Simulation summary

Within PBE, As substituting for Te in CdHg3Te4 in P-43m (12.5% As) (remark: doubtful) is found to have a net spin moment of the cell of 0.030 μB and a largest spin moment on one atom of 0.003 μB.